Simulation summary

We ran AM05 on Ti substituting for Al in β1-Cu3Al in Fm-3m (1 in 8) and found that its density of states within about 0.4 eV of the Fermi energy is 0.381 states/eV per atom. We ran HSE06 on Cr at the W position in beta-WP₂ (1 in 12) and found that its density of states within about 0.4 eV of the Fermi energy is 0.128 states/eV per atom.